Computed values

gas-phase oxidative addition WCp2 + NH3 → WH(NH2)Cp2 by transition-state theory with Eckart tunneling on ωB97M-V//ωB97X-D3(BJ) (remark: this method missed its lab check on rates; needs a change of spin, so may be far slower; may be far slower at low pressure; strong spin-orbit coupling is left out) → log10 of the ratio of the singlet-path reaction rate to the collision rate at 100 °C in the high-pressure limit -10.8, log10 of the ratio of the singlet-path reaction rate to the collision rate at 200 °C in the high-pressure limit -9.6, log10 of the ratio of the singlet-path reaction rate to the collision rate at 300 °C in the high-pressure limit -8.8, log10 of the ratio of the singlet-path reaction rate to the collision rate at 400 °C in the high-pressure limit -8.2
methyl-terminated amorphous SiO2 with residual OH (2.8 Si-CH3 and 1.4 OH per nm²), a model of SiOCH, reaction O-H* + Hf(NMe2)4 → O-Hf(NMe2)3* + HNMe2 (Hf(NMe2)4 = tetrakis(dimethylamido)hafnium), 1.45 nm² supercell, gas pressure 10 Pa by transition-state theory on HSE06-D3(BJ)//r2SCAN+rVV10 (remark: r2SCAN+rVV10 missed its lab check on sticking probabilities; an upper limit; no saddle was found; one patch of a glass that a learned potential made; the slab may have a lower form) → log10 of the reactive uptake coefficient at 250 °C 0.0
TiN (100), bare, reaction Mo(PhEt)2 → C16H19Mo* + H* (by C-H scission, on the surface's metal atoms; Mo(PhEt)2 = bis(ethylbenzene)molybdenum) at a full inhibitor layer of bis(dimethylamino)dimethylsilane (bound by SiMe2(NMe2)2 → SiC4H12N* + C2H6N*; 1.1 per nm²), 1.78 nm² supercell, gas pressure 10 Pa by transition-state theory on optB88-vdW//r2SCAN+rVV10 (remark: not checked against measurements; a structure isn't fully relaxed; with estimated vibrations) → log10 of the reactive uptake coefficient at 250 °C -14.2
the gas-phase addition WO2Cl2 + HCl → WO(OH)Cl3 by transition-state theory with Eckart tunneling on ωB97M-V//ωB97X-D3(BJ) (remark: not checked against measurements; part of the path wasn't followed, so the barrier may be higher; may be far slower at low pressure) → decadic logarithm of the fraction of reactive collisions in the infinite-pressure limit at 100 °C -9.4, decadic logarithm of the fraction of reactive collisions in the infinite-pressure limit at 200 °C -8.4, decadic logarithm of the fraction of reactive collisions in the infinite-pressure limit at 300 °C -7.6, decadic logarithm of the fraction of reactive collisions in the infinite-pressure limit at 400 °C -7.1
homogeneous gas reaction in which WOCl4 and SiH(CH3)3 swap ligands to yield WH(O)Cl3 and SiCl(CH3)3 by transition-state theory with Eckart tunneling on ωB97M-V//ωB97X-D3(BJ) (remark: not checked against measurements) → decadic logarithm of the fraction of reactive collisions in the infinite-pressure limit at 100 °C -12.3, decadic logarithm of the fraction of reactive collisions in the infinite-pressure limit at 200 °C -10.9, decadic logarithm of the fraction of reactive collisions in the infinite-pressure limit at 300 °C -10.0, decadic logarithm of the fraction of reactive collisions in the infinite-pressure limit at 400 °C -9.3
the gas-phase oxidative addition MoCp2 + SiH2Cl2 → MoH(SiHCl2)Cp2 by transition-state theory with Eckart tunneling on ωB97M-V//ωB97X-D3(BJ) (remark: this method missed its lab check on rates; needs a change of spin, so may be far slower; may be far slower at low pressure) → common logarithm of the high-pressure-limit reaction probability per collision at 100 °C on the triplet potential energy surface -7.9, common logarithm of the high-pressure-limit reaction probability per collision at 200 °C on the triplet potential energy surface -7.4, common logarithm of the high-pressure-limit reaction probability per collision at 300 °C on the triplet potential energy surface -7.1, common logarithm of the high-pressure-limit reaction probability per collision at 400 °C on the triplet potential energy surface -6.9
amorphous Si3N4, surface groups: 4.3 NH2/nm² + 4.3 NH/nm², reaction [C5H7O2]* + Mo(NtBu)2(NMe2)2 → NMe2* + [C5H7O2]Mo(NtBu)2(NMe2) (Mo(NtBu)2(NMe2)2 = bis(tert-butylimido)bis(dimethylamido)molybdenum) at a full inhibitor layer of acetylacetone (enol) (bound by Hacac + NH2* → C5H7O2* + NH3; 3.4 per nm²), 1.16 nm² supercell, gas pressure 10 Pa by transition-state theory on r2SCAN+rVV10 (remark: not checked against measurements; from a constrained structure, not a true saddle; its edge-sharing tetrahedra may be unusually reactive; one patch of a glass that a learned potential made; the slab has a lower form; with estimated vibrations) → log10 of the reactive uptake coefficient at 250 °C -55.3
amorphous HfO2 with 6.7 OH per nm², reaction O-H* + Zr(NMe2)4 → O-Zr(NMe2)3* + HNMe2 (Zr(NMe2)4 = tetrakis(dimethylamido)zirconium), 1.19 nm² cell, gas at 10 Pa by transition-state theory on r2SCAN+rVV10 (remark: this method missed its lab check on sticking probabilities; an upper limit; no saddle was found; one patch of a glass that a learned potential made; with estimated vibrations) → log10 of the reactive uptake coefficient at 250 °C 0.0